Computed values

PBEsol predicts that Pb2ScNbO6 (Amm2) (+0.5% uniaxial strain along [100]) has a hole conductivity effective mass (directional harmonic mean) of 0.575 m_e, an energy relative to the unstrained structure of 0.154 meV per atom and a longitudinal stress in uniaxial tension (+) or compression (−) of 0.873 GPa. PBE gives cubic perovskite rubidium lead iodide a hole conductivity effective mass (directional harmonic mean) of 0.145 m_e, an isotropic shear modulus μ (Hill approximation) of 6.23 GPa, a VRH Young's modulus of 16.40 GPa, a single-crystal elastic constant C11 of 35.73 GPa and a single-crystal elastic constant C12 of 4.53 GPa. r²SCAN predicts that HZO (#7) (-2.4% (001) biaxial strain) has a hole conductivity effective mass (directional harmonic mean) of 1.610 m_e, an energy relative to the unstrained structure of 18.25 meV per atom and an average of the two in-plane principal stresses (tension taken as positive) of -10.36 GPa. LDA gives Sc5SbSe4Te5 (#8) (remark: doubtful: the gap is so narrow that the bands may be inverted) a hole conductivity effective mass (directional harmonic mean) of 0.468 m_e. r2SCAN+D4 predicts that Cd3ZnSe4 (P21) has a hole conductivity effective mass (directional harmonic mean) of 0.279 m_e. revPBE predicts that YScGaN3 (#156) (uniaxially strained by +2% along [11-20], zero transverse strain) has a hole conductivity effective mass (directional harmonic mean) of 0.614 m_e. PBEsol predicts that KH2PO3S (Cm) (+1% biaxial strain in the (010) plane) (remark: doubtful) has a hole conductivity effective mass (directional harmonic mean) of 8.239 m_e. PBEsol predicts that Al3Ta3N8 (Pm) (-1.5% biaxial strain in the (001) plane) (remark: doubtful) has a hole conductivity effective mass (directional harmonic mean) of 1.619 m_e. LDA gives Mg4YNbO8 (I-4) a hole conductivity effective mass (directional harmonic mean) of 3.711 m_e. PBE predicts that In2GeSiO7 (#8) (+3% (001) biaxial strain) (remark: doubtful) has a hole conductivity effective mass (directional harmonic mean) of 7.177 m_e. PBEsol gives Ge3Hf3N8 (#174) a hole conductivity effective mass (directional harmonic mean) of 1.294 m_e. LAK predicts that AlGa2N3 (#42) has a hole conductivity effective mass (directional harmonic mean) of 1.012 m_e. PBEsol gives Mg2TiGeO6 (#146) (+3.6% (0001) biaxial strain) a hole conductivity effective mass (directional harmonic mean) of 1.092 m_e, an energy relative to the unstrained structure of 30.99 meV per atom and an average of the two in-plane principal stresses (tension taken as positive) of 13.58 GPa. PBE+D3(BJ) gives trigonal selenium a hole conductivity effective mass (directional harmonic mean) of 0.235 m_e. Experimentally, it has a hole mass of 1.4 m_e (trigonal, density-of-states). GLLB-SC predicts that Cd2ZnSeTe2 (Imm2) (+3% biaxial strain in the (100) plane) has a hole conductivity effective mass (directional harmonic mean) of 0.169 m_e. GLLB-SC predicts that Na2BaMgPNO8 (P3) (remark: doubtful) has a hole conductivity effective mass (directional harmonic mean) of 3.882 m_e.